DFT results

the aqueous cleavage of the Si-O bond of Si(OH)3-OHf(OH)3 (a cluster model of a silicate of Hf) by HF2⁻, 3 further explicit waters, etchant at 1 mol/L, associative path | ωB97M-V/SMD//B3LYP-D4 (remark: this method missed its lab check; the metal has fewer neighbors than in many solids, so may react far more easily than its film; the metal may hold too few waters; forms with a further bridge, which can be much lower, were left out) | gas-phase electronic term ΔE‡_gas of the Gibbs energy of activation at 25 °C: 66.6 kJ mol⁻¹ | ΔΔG‡_solv (continuum model, 25 °C): -4.4 kJ mol⁻¹ | zero-point energy contribution to the Gibbs free energy of activation at 25 °C: -10.0 kJ mol⁻¹ | thermal enthalpy contribution to ΔG‡ at 25 °C: 1.1 kJ mol⁻¹ | contribution of the entropy of activation to ΔG‡ at 25 °C (−TΔS‡): -1.9 kJ mol⁻¹
the aqueous oxidation of the Si-H bond of SiH2F-H by HO2⁻, 3 further explicit waters, etchant at 1 mol/L, multistep oxidation | ωB97M-V/SMD//B3LYP-D4 (remark: this method missed its lab check; probably too high, as this functional overestimates saddles with a long O-O bond) | gas-phase electronic term ΔE‡_gas of the Gibbs energy of activation at 25 °C: 58.8 kJ mol⁻¹ | ΔΔG‡_solv (continuum model, 25 °C): 22.4 kJ mol⁻¹ | zero-point energy contribution to the Gibbs free energy of activation at 25 °C: -8.8 kJ mol⁻¹ | thermal enthalpy contribution to ΔG‡ at 25 °C: -0.3 kJ mol⁻¹ | contribution of the entropy of activation to ΔG‡ at 25 °C (−TΔS‡): 0.8 kJ mol⁻¹
Ge–O bond cleavage in Ge(OGeH₃)(OH)₂-OGeH₃ (a cluster model of GeO₂) by F⁻ in aqueous solution, associative attack at 1 molar etchant, with 3 more water molecules included explicitly | ωB97M-V/SMD//B3LYP-D4 (remark: this method missed its lab check) | gas-phase electronic term ΔE‡_gas of the Gibbs energy of activation at 25 °C: -63.4 kJ mol⁻¹ | ΔΔG‡_solv (continuum model, 25 °C): 65.1 kJ mol⁻¹ | zero-point energy contribution to the Gibbs free energy of activation at 25 °C: 2.8 kJ mol⁻¹ | thermal enthalpy contribution to ΔG‡ at 25 °C: -7.2 kJ mol⁻¹ | contribution of the entropy of activation to ΔG‡ at 25 °C (−TΔS‡): 73.9 kJ mol⁻¹
the aqueous cleavage of the Si-N bond of Si(NH2)3-NHCH3 (a cluster model of SiCN) by OH⁻, 3 further explicit waters, etchant at 1 mol/L, associative path | ωB97M-V/SMD//B3LYP-D4 (remark: this method missed its lab check; ωB97M-V's Si-N barriers are far below those from measured etch rates) | gas-phase electronic term ΔE‡_gas of the Gibbs energy of activation at 25 °C: -28.6 kJ mol⁻¹ | ΔΔG‡_solv (continuum model, 25 °C): 30.2 kJ mol⁻¹ | zero-point energy contribution to the Gibbs free energy of activation at 25 °C: 14.8 kJ mol⁻¹ | thermal enthalpy contribution to ΔG‡ at 25 °C: -5.2 kJ mol⁻¹ | contribution of the entropy of activation to ΔG‡ at 25 °C (−TΔS‡): 64.0 kJ mol⁻¹
reaction of Si(OH)₃-NH₂ (SiN cluster model) with liquid water to break the Si-N bond, pure water, 2 explicit water molecules added, via the associative pathway | ωB97M-V/SMD//B3LYP-D4 (remark: this method missed its lab check; ωB97M-V's Si-N barriers are far below those from measured etch rates) | gas-phase electronic term ΔE‡_gas of the Gibbs energy of activation at 25 °C: 12.0 kJ mol⁻¹ | ΔΔG‡_solv (continuum model, 25 °C): -5.4 kJ mol⁻¹ | zero-point energy contribution to the Gibbs free energy of activation at 25 °C: 7.1 kJ mol⁻¹ | thermal enthalpy contribution to ΔG‡ at 25 °C: -6.7 kJ mol⁻¹ | contribution of the entropy of activation to ΔG‡ at 25 °C (−TΔS‡): 53.3 kJ mol⁻¹
aqueous cleavage of the Si-O bond of Si(OH)2-O in the ring Si(OH)2O(Si(OH)2O) (a cluster model of strained SiO2) by HF with H3O⁺, extra explicit H2O: 3, etchant: 1 mol/L, preassociated, mechanism: associative | ωB97M-V/SMD//B3LYP-D4 (remark: this method missed its lab check) | gas-phase electronic term ΔE‡_gas of the Gibbs energy of activation at 25 °C: -110.6 kJ mol⁻¹ | ΔΔG‡_solv (continuum model, 25 °C): 73.0 kJ mol⁻¹ | zero-point energy contribution to the Gibbs free energy of activation at 25 °C: 12.9 kJ mol⁻¹ | thermal enthalpy contribution to ΔG‡ at 25 °C: -1.2 kJ mol⁻¹ | contribution of the entropy of activation to ΔG‡ at 25 °C (−TΔS‡): 56.3 kJ mol⁻¹
aqueous cleavage of the Si-N bond of Si(OH)3-NHSiH3 (a cluster model of silicon nitride) by water (helped by acetic acid), associative attack at 1 molar etchant, with 3 more water molecules included explicitly | ωB97M-V/SMD//B3LYP-D4 (remark: this method missed its lab check; ωB97M-V's Si-N barriers are far below those from measured etch rates) | gas-phase electronic term ΔE‡_gas of the Gibbs energy of activation at 25 °C: -18.5 kJ mol⁻¹ | ΔΔG‡_solv (continuum model, 25 °C): -1.1 kJ mol⁻¹ | zero-point energy contribution to the Gibbs free energy of activation at 25 °C: 10.8 kJ mol⁻¹ | thermal enthalpy contribution to ΔG‡ at 25 °C: -1.8 kJ mol⁻¹ | contribution of the entropy of activation to ΔG‡ at 25 °C (−TΔS‡): 57.5 kJ mol⁻¹
the aqueous cleavage of the Si-O bond of Si(CH3)3-OSi(OH)3 (a cluster model of a silylated oxide or low-k film) by HF with H3O⁺, 3 further explicit waters, etchant at 1 mol/L, its parts already together, direct path with no adduct | ωB97M-V/SMD//B3LYP-D4 (remark: this method missed its lab check) | gas-phase electronic term ΔE‡_gas of the Gibbs energy of activation at 25 °C: -38.0 kJ mol⁻¹ | ΔΔG‡_solv (continuum model, 25 °C): 60.4 kJ mol⁻¹ | zero-point energy contribution to the Gibbs free energy of activation at 25 °C: 10.8 kJ mol⁻¹ | thermal enthalpy contribution to ΔG‡ at 25 °C: -0.6 kJ mol⁻¹ | contribution of the entropy of activation to ΔG‡ at 25 °C (−TΔS‡): 58.2 kJ mol⁻¹
the aqueous cleavage of the B-O bond of B(OH)2-OSi(OH)3 (a cluster model of borosilicate glass) by NH2O⁻, 3 further explicit waters, etchant at 1 mol/L, associative path | ωB97M-V/SMD//B3LYP-D4 (remark: this method missed its lab check) | gas-phase electronic term ΔE‡_gas of the Gibbs energy of activation at 25 °C: 54.5 kJ mol⁻¹ | ΔΔG‡_solv (continuum model, 25 °C): -7.0 kJ mol⁻¹ | zero-point energy contribution to the Gibbs free energy of activation at 25 °C: -3.3 kJ mol⁻¹ | thermal enthalpy contribution to ΔG‡ at 25 °C: 0.2 kJ mol⁻¹ | contribution of the entropy of activation to ΔG‡ at 25 °C (−TΔS‡): 0.7 kJ mol⁻¹
oxidation of the Si-Si bond in the silicon cluster model SiH₂(SiH₃)-SiH₃ by H₂O₂ in aqueous solution, reactants plus 3 explicit H2O, etchant conc. 1 M, multistep oxidative route | ωB97M-V/SMD//B3LYP-D4 (remark: this method missed its lab check) | gas-phase electronic term ΔE‡_gas of the Gibbs energy of activation at 25 °C: 67.6 kJ mol⁻¹ | ΔΔG‡_solv (continuum model, 25 °C): 15.2 kJ mol⁻¹ | zero-point energy contribution to the Gibbs free energy of activation at 25 °C: -1.6 kJ mol⁻¹ | thermal enthalpy contribution to ΔG‡ at 25 °C: -2.9 kJ mol⁻¹ | contribution of the entropy of activation to ΔG‡ at 25 °C (−TΔS‡): 56.3 kJ mol⁻¹
reaction with liquid water that breaks the Zr–N bond in a Zr(OH)₃-NH₂ cluster representing the oxidized surface of zirconium nitride, hydrolysis in pure water, 3 additional explicit water molecules | ωB97M-V/SMD//B3LYP-D4 (remark: this method missed its lab check; the metal has fewer neighbors than in many solids, so may react far more easily than its film; the metal may hold too few waters; ωB97M-V's barriers on metals are below measured ones) | gas-phase electronic term ΔE‡_gas of the Gibbs energy of activation at 25 °C: 46.4 kJ mol⁻¹ | ΔΔG‡_solv (continuum model, 25 °C): -0.9 kJ mol⁻¹ | zero-point energy contribution to the Gibbs free energy of activation at 25 °C: 0.3 kJ mol⁻¹ | thermal enthalpy contribution to ΔG‡ at 25 °C: -2.0 kJ mol⁻¹ | contribution of the entropy of activation to ΔG‡ at 25 °C (−TΔS‡): 3.0 kJ mol⁻¹
aqueous cleavage of the Si-O bond of Si(CH3)3-OSi(OH)3 (a cluster model of a silylated oxide or low-k film) by acid hydrolysis with H3O⁺, 3 additional explicit water molecules, 1 M etchant, direct pathway without adduct formation | ωB97M-V/SMD//B3LYP-D4 (remark: this method missed its lab check; probably too high, as the hydronium must stay beside the bond) | gas-phase electronic term ΔE‡_gas of the Gibbs energy of activation at 25 °C: -25.9 kJ mol⁻¹ | ΔΔG‡_solv (continuum model, 25 °C): 56.0 kJ mol⁻¹ | zero-point energy contribution to the Gibbs free energy of activation at 25 °C: 8.5 kJ mol⁻¹ | thermal enthalpy contribution to ΔG‡ at 25 °C: -1.2 kJ mol⁻¹ | contribution of the entropy of activation to ΔG‡ at 25 °C (−TΔS‡): 56.0 kJ mol⁻¹
aqueous cleavage of the Ga-O bond of Ga(OH)2(H2O)-OSn(OH)3 (a cluster model of an oxide of In, Ga, Zn or Sn, such as IGZO or ITO) by HF with H3O⁺, extra explicit H2O: 3, etchant: 1 mol/L, preassociated, pathway: metal binds incoming ligand first | ωB97M-V/SMD//B3LYP-D4 (remark: this method missed its lab check; the metal has fewer neighbors than in many solids, so may react far more easily than its film; the metal may hold too few waters; ωB97M-V's barriers on metals are below measured ones; forms with a further bridge, which can be much lower, were left out) | gas-phase electronic term ΔE‡_gas of the Gibbs energy of activation at 25 °C: 29.8 kJ mol⁻¹ | ΔΔG‡_solv (continuum model, 25 °C): 2.8 kJ mol⁻¹ | zero-point energy contribution to the Gibbs free energy of activation at 25 °C: -4.7 kJ mol⁻¹ | thermal enthalpy contribution to ΔG‡ at 25 °C: -0.3 kJ mol⁻¹ | contribution of the entropy of activation to ΔG‡ at 25 °C (−TΔS‡): -0.6 kJ mol⁻¹
the aqueous oxidation of the Si-Si bond of Si(SiH3)2(OH)-SiH3 (a cluster model of silicon) by H2SO5, 3 further explicit waters, etchant at 1 mol/L, its parts already together, multistep oxidation | ωB97M-V/SMD//B3LYP-D4 (remark: this method missed its lab check) | gas-phase electronic term ΔE‡_gas of the Gibbs energy of activation at 25 °C: 45.9 kJ mol⁻¹ | ΔΔG‡_solv (continuum model, 25 °C): -11.2 kJ mol⁻¹ | zero-point energy contribution to the Gibbs free energy of activation at 25 °C: 2.7 kJ mol⁻¹ | thermal enthalpy contribution to ΔG‡ at 25 °C: -0.1 kJ mol⁻¹ | contribution of the entropy of activation to ΔG‡ at 25 °C (−TΔS‡): 55.0 kJ mol⁻¹
aqueous cleavage of the Si-N bond of Si(NH2)2F-NHSiH3 (a cluster model of silicon nitride) by water (helped by NH4⁺), associative attack at 1 molar etchant, with 3 more water molecules included explicitly | ωB97M-V/SMD//B3LYP-D4 (remark: this method missed its lab check; ωB97M-V's Si-N barriers are far below those from measured etch rates) | gas-phase electronic term ΔE‡_gas of the Gibbs energy of activation at 25 °C: -46.2 kJ mol⁻¹ | ΔΔG‡_solv (continuum model, 25 °C): 25.1 kJ mol⁻¹ | zero-point energy contribution to the Gibbs free energy of activation at 25 °C: 6.9 kJ mol⁻¹ | thermal enthalpy contribution to ΔG‡ at 25 °C: -5.8 kJ mol⁻¹ | contribution of the entropy of activation to ΔG‡ at 25 °C (−TΔS‡): 65.8 kJ mol⁻¹
aqueous oxidation of the Si-Si bond of SiH2(OH)-Si(SiH3)2GeH3 (a cluster model of SiGe) by HO2⁻, reactants plus 3 explicit H2O, etchant conc. 1 M, multistep oxidative route | ωB97M-V/SMD//B3LYP-D4 (remark: this method missed its lab check) | gas-phase electronic term ΔE‡_gas of the Gibbs energy of activation at 25 °C: 13.6 kJ mol⁻¹ | ΔΔG‡_solv (continuum model, 25 °C): 8.3 kJ mol⁻¹ | zero-point energy contribution to the Gibbs free energy of activation at 25 °C: -0.1 kJ mol⁻¹ | thermal enthalpy contribution to ΔG‡ at 25 °C: -1.5 kJ mol⁻¹ | contribution of the entropy of activation to ΔG‡ at 25 °C (−TΔS‡): 4.0 kJ mol⁻¹
the aqueous oxidation of the Si-Si bond of SiF2-Si on an edge of a ten-atom cage cut from silicon and capped with H, as on a (100) face (a cluster model of silicon) by H2O2, 3 further explicit waters, etchant at 1 mol/L, multistep oxidation | ωB97M-V/SMD//B3LYP-D4 (remark: this method missed its lab check) | gas-phase electronic term ΔE‡_gas of the Gibbs energy of activation at 25 °C: -28.9 kJ mol⁻¹ | ΔΔG‡_solv (continuum model, 25 °C): 27.9 kJ mol⁻¹ | zero-point energy contribution to the Gibbs free energy of activation at 25 °C: 1.6 kJ mol⁻¹ | thermal enthalpy contribution to ΔG‡ at 25 °C: -1.6 kJ mol⁻¹ | contribution of the entropy of activation to ΔG‡ at 25 °C (−TΔS‡): 58.6 kJ mol⁻¹
aqueous-phase hydrolysis of the Si–O linkage in Si(CH₃)₂(OH)-OSiH₃, a cluster mimicking a low-dielectric-constant organosilicate, with the assistance of H₃PO₄, associative attack at 1 molar etchant, with 3 more water molecules included explicitly | ωB97M-V/SMD//B3LYP-D4 (remark: this method missed its lab check) | gas-phase electronic term ΔE‡_gas of the Gibbs energy of activation at 25 °C: -2.6 kJ mol⁻¹ | ΔΔG‡_solv (continuum model, 25 °C): 34.2 kJ mol⁻¹ | zero-point energy contribution to the Gibbs free energy of activation at 25 °C: 7.1 kJ mol⁻¹ | thermal enthalpy contribution to ΔG‡ at 25 °C: -4.1 kJ mol⁻¹ | contribution of the entropy of activation to ΔG‡ at 25 °C (−TΔS‡): 65.2 kJ mol⁻¹
H₂PO₄⁻-assisted reaction Si(OH)F₂-OSiH₃ + H2O (aq, Si-O cleavage, SiO₂ cluster model), associative attack at 1 molar etchant, with 3 more water molecules included explicitly | ωB97M-V/SMD//B3LYP-D4 (remark: this method missed its lab check) | gas-phase electronic term ΔE‡_gas of the Gibbs energy of activation at 25 °C: -95.7 kJ mol⁻¹ | ΔΔG‡_solv (continuum model, 25 °C): 69.3 kJ mol⁻¹ | zero-point energy contribution to the Gibbs free energy of activation at 25 °C: 6.1 kJ mol⁻¹ | thermal enthalpy contribution to ΔG‡ at 25 °C: -2.1 kJ mol⁻¹ | contribution of the entropy of activation to ΔG‡ at 25 °C (−TΔS‡): 58.0 kJ mol⁻¹
attack of HF(aq) that breaks the Si–N bond of Si(NH₂)₃-NHSiH₃ (a cluster representing silicon nitride), associative attack at 1 molar etchant, with 3 more water molecules included explicitly | ωB97M-V/SMD//B3LYP-D4 (remark: this method missed its lab check; probably overstates the barrier, as another protonated group would leave first; ωB97M-V's Si-N barriers are far below those from measured etch rates) | gas-phase electronic term ΔE‡_gas of the Gibbs energy of activation at 25 °C: 73.3 kJ mol⁻¹ | ΔΔG‡_solv (continuum model, 25 °C): -5.6 kJ mol⁻¹ | zero-point energy contribution to the Gibbs free energy of activation at 25 °C: -10.1 kJ mol⁻¹ | thermal enthalpy contribution to ΔG‡ at 25 °C: -3.1 kJ mol⁻¹ | contribution of the entropy of activation to ΔG‡ at 25 °C (−TΔS‡): 7.0 kJ mol⁻¹
the aqueous cleavage of the Ge-S bond of GeH2(OH)-SGeH3 (a cluster model of GeS2) by H3PO4, 3 further explicit waters, etchant at 1 mol/L, direct path with no adduct | ωB97M-V/SMD//B3LYP-D4 (remark: this method missed its lab check) | gas-phase electronic term ΔE‡_gas of the Gibbs energy of activation at 25 °C: -50.9 kJ mol⁻¹ | ΔΔG‡_solv (continuum model, 25 °C): 82.5 kJ mol⁻¹ | zero-point energy contribution to the Gibbs free energy of activation at 25 °C: -3.3 kJ mol⁻¹ | thermal enthalpy contribution to ΔG‡ at 25 °C: -2.4 kJ mol⁻¹ | contribution of the entropy of activation to ΔG‡ at 25 °C (−TΔS‡): 60.4 kJ mol⁻¹
Ge–H bond breaking by F⁻ attack on Ge(SiH₃)₂(OH)-H in water (cluster model for SiGe), associative attack at 1 molar etchant, with 3 more water molecules included explicitly | ωB97M-V/SMD//B3LYP-D4 (remark: this method missed its lab check; ωB97M-V's barriers for Ge and SiGe are far above those from measured etch rates) | gas-phase electronic term ΔE‡_gas of the Gibbs energy of activation at 25 °C: 10.6 kJ mol⁻¹ | ΔΔG‡_solv (continuum model, 25 °C): 75.6 kJ mol⁻¹ | zero-point energy contribution to the Gibbs free energy of activation at 25 °C: -1.3 kJ mol⁻¹ | thermal enthalpy contribution to ΔG‡ at 25 °C: -4.3 kJ mol⁻¹ | contribution of the entropy of activation to ΔG‡ at 25 °C (−TΔS‡): 64.5 kJ mol⁻¹
the aqueous cleavage of the Si-O bond of Si(CH3)3-OSi(OH)3 (a cluster model of a silylated oxide or low-k film) by water (helped by ethylenediamine), 3 further explicit waters, etchant at 1 mol/L, associative path | ωB97M-V/SMD//B3LYP-D4 (remark: this method missed its lab check) | gas-phase electronic term ΔE‡_gas of the Gibbs energy of activation at 25 °C: 83.2 kJ mol⁻¹ | ΔΔG‡_solv (continuum model, 25 °C): -57.6 kJ mol⁻¹ | zero-point energy contribution to the Gibbs free energy of activation at 25 °C: 7.1 kJ mol⁻¹ | thermal enthalpy contribution to ΔG‡ at 25 °C: -1.0 kJ mol⁻¹ | contribution of the entropy of activation to ΔG‡ at 25 °C (−TΔS‡): 57.3 kJ mol⁻¹
the aqueous cleavage of the Si-O bond of Si(CH3)2(OH)-OSiH3 (a cluster model of a low-k organosilicate) by water, 3 further explicit waters, in pure water, associative path | ωB97M-V/SMD//B3LYP-D4 (remark: this method missed its lab check) | gas-phase electronic term ΔE‡_gas of the Gibbs energy of activation at 25 °C: 59.4 kJ mol⁻¹ | ΔΔG‡_solv (continuum model, 25 °C): 10.1 kJ mol⁻¹ | zero-point energy contribution to the Gibbs free energy of activation at 25 °C: 10.6 kJ mol⁻¹ | thermal enthalpy contribution to ΔG‡ at 25 °C: -4.2 kJ mol⁻¹ | contribution of the entropy of activation to ΔG‡ at 25 °C (−TΔS‡): 53.4 kJ mol⁻¹
the aqueous cleavage of the Si-O bond of Si(OH)2F-OH by F⁻, 3 further explicit waters, etchant at 1 mol/L, associative path | ωB97M-V/SMD//B3LYP-D4 (remark: this method missed its lab check) | gas-phase electronic term ΔE‡_gas of the Gibbs energy of activation at 25 °C: 72.8 kJ mol⁻¹ | ΔΔG‡_solv (continuum model, 25 °C): 6.9 kJ mol⁻¹ | zero-point energy contribution to the Gibbs free energy of activation at 25 °C: -8.8 kJ mol⁻¹ | thermal enthalpy contribution to ΔG‡ at 25 °C: -3.6 kJ mol⁻¹ | contribution of the entropy of activation to ΔG‡ at 25 °C (−TΔS‡): 8.2 kJ mol⁻¹
cleavage of the Si–N bond in the silicon nitride model cluster Si(NHSiH₃)₂(OH)-NHSiH₃ by aqueous OH⁻ in the presence of N(CH₃)₄⁺, extra explicit H2O: 3, etchant: 1 mol/L, preassociated, mechanism: associative | ωB97M-V/SMD//B3LYP-D4 (remark: this method missed its lab check; ωB97M-V's Si-N barriers are far below those from measured etch rates) | gas-phase electronic term ΔE‡_gas of the Gibbs energy of activation at 25 °C: 113.3 kJ mol⁻¹ | ΔΔG‡_solv (continuum model, 25 °C): -69.4 kJ mol⁻¹ | zero-point energy contribution to the Gibbs free energy of activation at 25 °C: 2.5 kJ mol⁻¹ | thermal enthalpy contribution to ΔG‡ at 25 °C: -9.2 kJ mol⁻¹ | contribution of the entropy of activation to ΔG‡ at 25 °C (−TΔS‡): 23.6 kJ mol⁻¹
Si-O bond breaking by H₂O₂(aq), without O-O scission, in SiO₂ modeled as a Si(OSiH₃)F₂-OSiH₃ cluster, associative attack at 1 molar etchant, with 3 more water molecules included explicitly | ωB97M-V/SMD//B3LYP-D4 (remark: this method missed its lab check) | gas-phase electronic term ΔE‡_gas of the Gibbs energy of activation at 25 °C: 15.2 kJ mol⁻¹ | ΔΔG‡_solv (continuum model, 25 °C): -2.4 kJ mol⁻¹ | zero-point energy contribution to the Gibbs free energy of activation at 25 °C: 3.0 kJ mol⁻¹ | thermal enthalpy contribution to ΔG‡ at 25 °C: -0.7 kJ mol⁻¹ | contribution of the entropy of activation to ΔG‡ at 25 °C (−TΔS‡): 57.7 kJ mol⁻¹
the aqueous cleavage of the Si-O bond of Si(OSiH3)2(OCH3)-OSiH3 (a cluster model of SiO2) by acid hydrolysis with H3O⁺, 3 further explicit waters, etchant at 1 mol/L, associative path | ωB97M-V/SMD//B3LYP-D4 (remark: this method missed its lab check; probably too high, as the hydronium must stay beside the bond) | gas-phase electronic term ΔE‡_gas of the Gibbs energy of activation at 25 °C: -20.3 kJ mol⁻¹ | ΔΔG‡_solv (continuum model, 25 °C): 41.0 kJ mol⁻¹ | zero-point energy contribution to the Gibbs free energy of activation at 25 °C: 5.3 kJ mol⁻¹ | thermal enthalpy contribution to ΔG‡ at 25 °C: -5.1 kJ mol⁻¹ | contribution of the entropy of activation to ΔG‡ at 25 °C (−TΔS‡): 67.8 kJ mol⁻¹
aqueous Si-N bond rupture in the Si(OSiH₃)₂(OH)-NHSiH₃ cluster model of Si oxynitride with F⁻ as the etching species, associative attack at 1 molar etchant, with 3 more water molecules included explicitly | ωB97M-V/SMD//B3LYP-D4 (remark: this method missed its lab check; ωB97M-V's Si-N barriers are far below those from measured etch rates) | gas-phase electronic term ΔE‡_gas of the Gibbs energy of activation at 25 °C: -88.4 kJ mol⁻¹ | ΔΔG‡_solv (continuum model, 25 °C): 78.3 kJ mol⁻¹ | zero-point energy contribution to the Gibbs free energy of activation at 25 °C: 8.3 kJ mol⁻¹ | thermal enthalpy contribution to ΔG‡ at 25 °C: -8.4 kJ mol⁻¹ | contribution of the entropy of activation to ΔG‡ at 25 °C (−TΔS‡): 76.1 kJ mol⁻¹
aqueous SiH(SiH₃)₂-H + HF₂⁻ reaction (Si-H cleavage, Si cluster model), 1 further explicit water, etchant at 1 mol/L, associative path | ωB97M-V/SMD//B3LYP-D4 (remark: this method missed its lab check; B3LYP-D4 and ωB97M-V disagree, so the saddle may be misplaced; with so few waters the separated reactants lie too high, so the etchant seems too reactive) | gas-phase electronic term ΔE‡_gas of the Gibbs energy of activation at 25 °C: -40.8 kJ mol⁻¹ | ΔΔG‡_solv (continuum model, 25 °C): 79.6 kJ mol⁻¹ | zero-point energy contribution to the Gibbs free energy of activation at 25 °C: 2.5 kJ mol⁻¹ | thermal enthalpy contribution to ΔG‡ at 25 °C: 4.0 kJ mol⁻¹ | contribution of the entropy of activation to ΔG‡ at 25 °C (−TΔS‡): 38.2 kJ mol⁻¹
Si nitride Si-N bond cleavage by HF₂⁻ (SiF₃-NHSiH₃ cluster, aqueous phase), associative attack at 1 molar etchant, with 3 more water molecules included explicitly | ωB97M-V/SMD//B3LYP-D4 (remark: this method missed its lab check; ωB97M-V's Si-N barriers are far below those from measured etch rates) | gas-phase electronic term ΔE‡_gas of the Gibbs energy of activation at 25 °C: 30.2 kJ mol⁻¹ | ΔΔG‡_solv (continuum model, 25 °C): 7.9 kJ mol⁻¹ | zero-point energy contribution to the Gibbs free energy of activation at 25 °C: -8.1 kJ mol⁻¹ | thermal enthalpy contribution to ΔG‡ at 25 °C: 2.3 kJ mol⁻¹ | contribution of the entropy of activation to ΔG‡ at 25 °C (−TΔS‡): -6.5 kJ mol⁻¹
the aqueous cleavage of the Si-O bond of Si(OH)3-OSiH3 (a cluster model of SiO2) by water (helped by H2SO4), 3 further explicit waters, etchant at 1 mol/L, its parts already together, associative path | ωB97M-V/SMD//B3LYP-D4 (remark: this method missed its lab check) | gas-phase electronic term ΔE‡_gas of the Gibbs energy of activation at 25 °C: -58.5 kJ mol⁻¹ | ΔΔG‡_solv (continuum model, 25 °C): 65.4 kJ mol⁻¹ | zero-point energy contribution to the Gibbs free energy of activation at 25 °C: 10.3 kJ mol⁻¹ | thermal enthalpy contribution to ΔG‡ at 25 °C: -1.4 kJ mol⁻¹ | contribution of the entropy of activation to ΔG‡ at 25 °C (−TΔS‡): 56.8 kJ mol⁻¹